Simulation summary

## reaction Mo(PhEt)2* → Mo(PhEt)* + PhEt* on Mo(110), PhEt: ethylbenzene
r²SCAN+rVV10//rev-vdW-DF2 results
remark: this method puts whole depositions too far uphill
reaction energy (each species adsorbed separately): -3.56 eV

## the reaction cyclo[CH(O)CHCHCHCHCH]* → cyclo[CCHCH(O)CHCHCH]* + H* on Ir(111)
r²SCAN+rVV10//rev-vdW-DF2 results
remark: not checked against measurements
reaction energy (each species adsorbed separately): 0.50 eV

## TaCl* + * → Ta* + Cl* on Si-terminated TaSi2(10-12), with * a surface site
r²SCAN+rVV10//rev-vdW-DF2 results
remark: this method puts whole depositions too far uphill
reaction energy (each species adsorbed separately): 1.31 eV

## mono-F-terminated Si(110), one F per top-layer Si, etch step (*Si)(*SiF)2SiF + F(g) → (*SiF)2SiF2 + *Si• (F• breaking the Si-Si back bond), 1.25 nm² cell
HSE06-D3(BJ)//r²SCAN+rVV10 with a ωB97M-V cluster correction results
remark: not checked against measurements
reaction energy (from the separated reactants to the product): -3.45 eV

## hydroxylated monoclinic ZrO2(-111), with 4.5 bridging OH per nm², reaction butanal → C4H7O* + H* (as an enolate), 1.33 nm² cell
optB88-vdW//r²SCAN+rVV10 results
remark: not checked against measurements
reaction energy (from the separated reactants to the adsorbed products): -0.92 eV

## the reaction P2* → 2 P* on Si-terminated Mo3Si(110)
r²SCAN+rVV10//rev-vdW-DF2 results
remark: not checked against measurements; a bond is so stretched that an adsorbate may be little more than its pieces
reaction energy (each species adsorbed separately): -0.32 eV

## scission of surface-bound Rh(C2H4)2 into surface-bound Rh(C2H4) and C2H4 on the Al/Rh termination of RhAl(110)
optB88-vdW//rev-vdW-DF2 results
remark: this method puts whole depositions too far uphill
reaction energy (each species adsorbed separately): 0.05 eV

## elementary step *RuF5 + *AlH2 → *RuF4 + *AlH2F on the Ru(0001) surface
r²SCAN+rVV10//rev-vdW-DF2 results
remark: this method puts whole depositions too far uphill
reaction energy (each species adsorbed separately): -2.29 eV

## dissociation of adsorbed CH3CH(CH3)NCH2 into CH3CH(CH3)NCH* and H* on Si-terminated CoSi2(111)
r²SCAN+rVV10//rev-vdW-DF2 results
remark: not checked against measurements
reaction energy (each species adsorbed separately): -0.32 eV

## amorphous phase of Hf2Si2O5N2, reaction Si-N + NH3 → Si-NH2 + H-N of one molecule with one Si-N bond, mean over 3 typical bonds
PBE0-D3(BJ) on r²SCAN+rVV10 geometries results
remark: the same calculation in r2SCAN+rVV10 missed its lab check on reaction energies; a learned potential made the glass; the search is unsure in glasses with a metal; at some sites the attacked bond doesn't fully break
reaction energy (from the free gas and the empty glass, negative if favourable): 1.18 eV

## surface reaction CH3C(O)2CHC(CH3)O(ads) + O(ads) → CH3C(O)2CHC(CH2)O(ads) + OH(ads) on Rh(211)
rev-vdW-DF2 results
remark: not checked against measurements
reaction energy (each species adsorbed separately): -0.60 eV

## CCCHCHCHO(ads) → CCCHCCHO(ads) + H(ads) on the Cu(111) surface
optB88-vdW//rev-vdW-DF2 results
remark: not checked against measurements
reaction energy (each species adsorbed separately): 0.45 eV

## otherwise clean Ge(001)-2×1, strained by −1.5% in its plane, reaction SiH2* → SiH* + H* (decomposition of an adsorbed fragment; the group's H moves to a surface Ge atom that is bonded to its site) bridging neighbouring atoms of two dimers in one row (Ge and Ge), 2.48 nm² cell
rev-vdW-DF2//r²SCAN+rVV10 results
remark: not checked against measurements
reaction energy: 0.47 eV
reaction energy (to the product, at the best site found): -0.11 eV

## reaction chain-C6* → CCCCC* + C* on Si-terminated MnP-type RhSi(011) (axes b < a < c), chain-C6: a chain of bare carbon atoms
r²SCAN+rVV10//rev-vdW-DF2 results
remark: not checked against measurements
reaction energy (each species adsorbed separately): 0.98 eV

## CH3N(a) → CH2N(a) + H(a) on TiN(100)-N/Ti
r²SCAN+rVV10//rev-vdW-DF2 results
remark: not checked against measurements
reaction energy (each species adsorbed separately): 0.75 eV

## elementary step NH3(ads) + Br(ads) → NH2(ads) + HBr(ads) on the Si-terminated (10-12) surface of NbSi2
optB88-vdW//rev-vdW-DF2 results
remark: not checked against measurements
reaction energy (each species adsorbed separately): 0.90 eV